Calculated properties

Q: What does RPBE on r²SCAN+rVV10 geometries give for a zero-bias junction of FE Hf0.5Zr0.5O2(001) (Pca2_1) with Ti-terminated TiN(111) on both sides (8 cation planes thick, ordered alloy, rock-salt TiN strained to fit the film, abrupt single-domain model, polarization counted from cubic fluorite, with 1/2 O added and 1/2 H added for each outermost cation at its top interface, polarized toward the top interface) (remark: the same calculation in HSE06 missed its lab check)?
A: The electron barrier (interface that the polarization points away from) is 0.84 eV, the electron barrier (interface that the polarization points toward) is 0.93 eV, the hole barrier (interface that the polarization points away from) is 3.33 eV and the hole barrier (interface that the polarization points toward) is 3.25 eV.